First-principles data

When triclinic C₁₀H₈ClN₃O₂ (#2) is calculated with r2SCAN+rVV10, the elastic modulus c24 is 2.1 GPa, the elastic modulus c25 is 2.4 GPa, the elastic modulus c26 is -1.0 GPa, the elastic modulus c34 is -0.5 GPa, the elastic modulus c35 is 7.1 GPa and the elastic modulus c36 is -0.3 GPa.
When Sc11Pt4In9 (Cmmm) is calculated with r2SCAN, the DOS at the Fermi level is 0.40 per eV per atom.
When triclinic C₁₄H₈CuN₆O₂ (#2) is calculated with r2SCAN+rVV10, the mean atoms-in-molecules (AIM) basin volume for Cu is 10.8 Å3, the mean atoms-in-molecules (AIM) basin volume for C is 9.6 Å3, the mean atoms-in-molecules (AIM) basin volume for O is 14.8 Å3, the mean atoms-in-molecules (AIM) basin volume for N is 14.8 Å3 and the mean atoms-in-molecules (AIM) basin volume for H is 5.9 Å3.
We ran r2SCAN on orthorhombic PtRuMg₄La₂ (#38) and found that its 450 nm reflectance is 55 %, its 550 nm reflectance is 54 %, its 633 nm reflectance is 55 % and its 650 nm reflectance is 56 %.